AgInSeTe (R3m), As substituting for Te, 1 in 7; SG4 (remark: doubtful: it includes the strain energy of another functional's geometry); substitution energy: 0.66 eV